DFT results

HSE06 hybrid DFT run on Co4Ga (space group I4/m), spin-paired calculation (remark: doubtful: it includes the strain energy of another functional's geometry) finished: ΔE vs. the FM-initialized calculation = 980.4 meV per Co atom
r2SCAN meta-GGA run on SrMgCoGa2 (space group P4/mmm), spin-paired calculation (remark: doubtful: it includes the strain energy of another functional's geometry) finished: ΔE vs. the FM-initialized calculation = 105.2 meV per Co atom
DFT-LDA run on Ta3WCo8 (space group R3m), spin-paired calculation (remark: doubtful: it includes the strain energy of another functional's geometry) finished: ΔE vs. the FM-initialized calculation = -0.74 meV per Co atom
vdW-DF-cx run on LaCoGe (space group P4/nmm), spins alternating (110) planes (remark: doubtful: it includes the strain energy of another functional's geometry) finished: ΔE vs. the FM-initialized calculation = 9.46 meV per Co atom